Simulation summary

Q: What does HSE06 on r2SCAN geometries give for a Zn atom (bonded to 3 O; to 4 O without the defect; 2.59 Å from the defect) at an O vacancy holding two H (charge +2; as one H on metal and a hydroxyl; the missing O was bonded to 2 Ga and 1 Zn; nearest metals Ga at 1.9 Å, Ga at 1.9 Å, Zn at 2.6 Å, In at 3.6 Å and Ga at 3.8 Å) in amorphous InGaZnO4 of low density (5.24 g/cm³) (remark: such values missed their lab check; a learned potential made the glass)?
A: The ⁶⁷Zn NQCC (C_Q) is 53.9 MHz.

Q: What does r2SCAN + Landauer transport give for S at the Σ11 (332) symmetric tilt boundary about [1-10] in fcc Cu (interstitial, 0.83 solute atoms per nm²) (remark: this method missed its lab check on pure metals' clean boundaries; may not be converged)?
A: The segregation-induced change in GB specific resistance is 0.096 fΩ m², the RA product is 0.279 fΩ m², the mean reflection coefficient for electrons is 23.8 % and the Landauer–Büttiker conductance per unit area is 0.8544 ×10¹⁵ S/m².

Q: What does r2SCAN meta-GGA give for an O atom (bonded to 1 In, 1 Ga and 1 Zn; 3.89 Å from the defect) at an O vacancy (charge 0; the missing O was bonded to 3 In and 1 Zn; nearest metals In at 1.8 Å, In at 2.0 Å, Zn at 2.1 Å, In at 2.6 Å and Ga at 3.3 Å) in amorphous In-Ga-Zn oxide (In:Ga:Zn = 2:1:1) (remark: such values missed their lab check; a learned potential made the glass)?
A: The C_Q(¹⁷O) is 4.07 MHz and the EFG tensor asymmetry is 0.62.

Q: What does HSE06 (partly with r2SCAN force constants) + T-matrix and Boltzmann transport give for V on Hf's site in monoclinic HfO2 (space group P21/c) (charge +1, no free-carrier scattering, 1e20 defects/cm³) (remark: the same calculation in r2SCAN missed its lab check on dopants that give free carriers; the defect's scattering is probably a little low; the host's anharmonic force constants fit less well than usual)?
A: The mean defect scattering rate of 1.5 THz phonons is 14 ns⁻¹, the mean defect scattering rate of 2 THz phonons is 58 ns⁻¹, the mean defect scattering rate of 3 THz phonons is 80 ns⁻¹, the mean defect scattering rate of 4 THz phonons is 75 ns⁻¹, the mean defect scattering rate of 6 THz phonons is 95 ns⁻¹ and the mean defect scattering rate of 8 THz phonons is 140 ns⁻¹.

Task: estimate the r2SCAN+rVV10 result for wurtzite-type AlN with zinc substituted on 4.17% and silicon on 4.17% of the cation sites (stress-free, one quasi-random Al44Zn2Si2N48 cell, single domain) (remark: this method missed its lab check).
Answer: piezoelectric charge constant d33 4.9 pm/V, piezoelectric charge constant d31 -2.0 pm/V, piezoelectric charge constant d15 -2.6 pm/V and d33,f with in-plane substrate clamping, along c 3.74 pm/V

Q: What does r2SCAN meta-GGA give for wurtzite AlN with Zn on 6.25% of the cation sites and compensating vacancies on 2.08% of the N sites (stress-free, one quasi-random Al45Zn3N47 cell, single domain) (remark: not checked against measurements)?
A: The stiffness coefficient C11 is 373 GPa, the stiffness coefficient C12 is 133 GPa, the stiffness coefficient C13 is 103 GPa, the stiffness coefficient C33 is 351 GPa and the stiffness coefficient C44 is 111 GPa.

Task: estimate the rev-vdW-DF2 result for CH3N(CH3)CH2C(CH3)O adspecies on the Al termination of CuAl2(001) (theta phase) (remark: this method missed its lab check).
Answer: adsorption energy (negative values indicate binding) -2.92 eV and formation energy relative to CH4(g), H2O(g), NH3(g) and H2(g) 2.50 eV

Task: estimate the RPBE result for a regular Al-O bond near the interface of Al2O3 on GaN(0001) (1.6 Å into the amorphous Al2O3 from interface 1, the Ga face, (0001), of GaN against Al2O3, total charge 0, reaction: among the atoms of Al-O + H2, a step that breaks Ga-O, O-Al and H-H and forms Ga-H and O-H) (remark: one path at one site in one model; not checked against measurements).
Answer: energy difference between final and initial states, E_f − E_i 0.58 eV

Q: What does optB88-vdW//rev-vdW-DF2 give for cyclo[CCHCHCHCHCH](ads) on Mo(110) (remark: the same calculation in rev-vdW-DF2 missed its lab check)?
A: The energy of formation from CH4(g) and H2(g) is 4.83 eV.

Q: What does RPBE//rev-vdW-DF2 give for the reaction CHNH* → HCN* + H* on Al/Rh-terminated RhAl(110) (remark: further bonds break past the saddle)?
A: The E_a from the adsorbed reactant is 1.36 eV.

Q: What does rev-vdW-DF2//r2SCAN+rVV10 give for NH3 on the pristine bixbyite Y2O3 (111) surface (coverage 0.52 per nm², intact)?
A: The E_ads (negative for stable adsorption) is -0.91 eV.

Q: What does HSE06 on r2SCAN geometries give for an O atom (bonded to 2 Ga and 1 Zn; 3.22 Å from the defect) at an O vacancy (charge 0; the missing O was bonded to 3 Ga; nearest metals Ga at 1.5 Å, Ga at 1.9 Å, Ga at 2.5 Å, Ga at 3.1 Å and Ga at 3.5 Å) in amorphous Ga-Zn oxide (Ga:Zn = 5:1) (remark: such values missed their lab check; a learned potential made the glass)?
A: The C_Q(¹⁷O) is 4.85 MHz.